| formula | space group | system | method | remark | energy difference ΔE with respect to the C2/m arrangement having 53% dissimilar-atom pairs [meV atom⁻¹] |
|---|---|---|---|---|---|
| ordered TiS₀.₈Se₁.₂ | C2/m | C2/m order with 23% unlike pairs | vdW-DF-C09 | doubtful: it includes the strain energy of another functional's geometry | 1.803 |